Simulation summary

## SrAg5 (P6/mmm), on the lattice of SrMg5
LDA (VWN) results
theoretical band gap E_g: 0.00 eV

## Ru2Cu2Co (Immm)
hybrid DFT (HSE06) results
remark: doubtful: it relaxed to a cell whose proportions differ from the given one's by over 8%
theoretical band gap E_g: 0.00 eV

## ScNi4Cd (F-43m)
hybrid DFT (HSE06) results
theoretical band gap E_g: 0.00 eV

## ZrGeO4 (I41/a), biaxial ε_∥ = +1.6%, (100) plane
DFT (r2SCAN) results
theoretical band gap E_g: 4.43 eV

## Pb5S4Se (R-3m)
hybrid DFT (HSE06) results
theoretical band gap E_g: 0.83 eV

## SiSSe (Cmmm)
HSE06+D3(BJ) results
theoretical band gap E_g: 3.10 eV

## cubic BAs
hybrid DFT (HSE06) results
theoretical band gap E_g: 1.86 eV
expt.: band gap 1.81 eV (cubic)

## Sr2PtAl (R3m), -2% strain applied along the [11-20] axis
HISS results
theoretical band gap E_g: 0.00 eV

## Al4PAsSb2 (R3m)
CAM-B3LYP+SOC results
theoretical band gap E_g: 3.61 eV

## LiTaPtCd (F-43m)
hybrid DFT (HSE06) results
theoretical band gap E_g: 1.27 eV

## Ta6As5P (P-62m)
WC results
theoretical band gap E_g: 0.00 eV

## SiS2 (Pna21), biaxial ε_∥ = +1.5%, (001) plane
HISS results
theoretical band gap E_g: 4.73 eV

## BiBr3 (C2/m), (001) biaxial strain, ε_∥ = +1%, ε_⊥ = 0
HISS results
theoretical band gap E_g: 3.75 eV

## Sr2H2BrI (P4mm)
HSEsol results
theoretical band gap E_g: 4.31 eV

## GaAl7N8 (Cmmm), -1% biaxial strain in the (001) plane
hybrid DFT (HSE06) results
theoretical band gap E_g: 4.99 eV

## MgB2GeN4 (I-42m), -2.4% strain applied along the [100] axis
HISS results
theoretical band gap E_g: 5.00 eV

## InS (Pnnm), biaxial ε_∥ = -1.6%, (001) plane
hybrid DFT (HSE06) results
remark: doubtful: the result may owe much to the strain of another method's geometry
theoretical band gap E_g: 2.27 eV
expt.: unstrained InS (orthorhombic, Pnnm): band gap 1.9 eV

## CaMgYWO6 (Cm)
DFT (PBEsol) results
theoretical band gap E_g: 0.00 eV

## CaLaIr (I4mm)
LDA (VWN) results
theoretical band gap E_g: 0.00 eV

## GaAl3P2Sb2 (R3m), +2.4% [11-20]/[1-100] shear strain
DFT (r2SCAN) results
remark: doubtful: the gap is so narrow that the bands may be crossed or inverted
theoretical band gap E_g: 0.04 eV

## Ag2Pd2Ni (P2/m)
DFT (LDA) results
theoretical band gap E_g: 0.00 eV

## Na3Ba2CaP2As (Amm2), in the Na3Ba2CaP2Sb lattice
hybrid DFT (HSE06) results
theoretical band gap E_g: 1.77 eV

## MgTaRh2 (I4/mmm)
HISS results
theoretical band gap E_g: 0.00 eV

## MnTe (Cmc21), biaxial ε_∥ = +1.2%, (100) plane
DD-RSH-CAM results
theoretical band gap E_g: 3.04 eV
expt.: unstrained MnTe (P63/mmc): band gap 1.3 eV (approximate)

## LaSnSbO6 (P312)
DD-r2SCANH results
theoretical band gap E_g: 6.36 eV

## Ba2SrV2O8 (R-3m)
revPBE0 results
theoretical band gap E_g: 6.27 eV

## ZrV2S4Se2 (P-3m1), biaxial ε_∥ = -1.5%, (0001) plane
HISS results
theoretical band gap E_g: 0.00 eV

## CdZnIn4O8 (R3m)
TASK results
theoretical band gap E_g: 1.83 eV

## zinc-blende AlP (F-43m)
DFT (r2SCAN) results
theoretical band gap E_g: 1.93 eV
expt.: band gap 2.5 eV (300 K)

## spinel ZnGa2O4 (Fd-3m)
hybrid DFT (HSE06) results
theoretical band gap E_g: 4.40 eV

## cubic Cs2NaAlF6, biaxial ε_∥ = +2%, (001) plane
DFT (r2SCAN) results
theoretical band gap E_g: 7.87 eV

## NaAgF2 (P63/mmc)
hybrid DFT (HSE06) results
theoretical band gap E_g: 3.48 eV